{"formula": "h-BN", "sg": "P63/mmc, hexagonal", "case": "oxygen on the nitrogen site complexed with hydrogen in an interstitial position, at the measured lattice, charge +1, spin 1/2, about Cs symmetry, nucleus: B with 1 H at 1.35 Å, 2 N at 1.45 Å and 1 O at 1.55 Å, 1.35 Å from the atom with the most spin", "xc": "DD-PBE0 on HSE06 geometries", "isotropic ¹¹B hyperfine coupling constant [MHz]": 1.05, "axial part b of the boron-11 hyperfine tensor (where A∥ = a + 2b) [MHz]": 12.8, "CQ(¹¹B) [MHz]": -2.18, "local spin population from Voronoi analysis [electrons]": 0.053}
{"formula": "hexagonal GaN", "case": "boron on the gallium site complexed with a native gallium interstitial, charge 0, spin 1/2, about Cs symmetry, nucleus: B with 1 N at 1.32 Å and 2 Ga at 2.00 to 2.02 Å, part of the defect, 1.32 Å from the atom with the most spin", "xc": "HSE06", "remark": "in a test radical the isotropic part was over 25% off the all-electron value", "isotropic ¹¹B hyperfine coupling constant [MHz]": -25.8, "axial part b of the boron-11 hyperfine tensor (where A∥ = a + 2b) [MHz]": 17.0}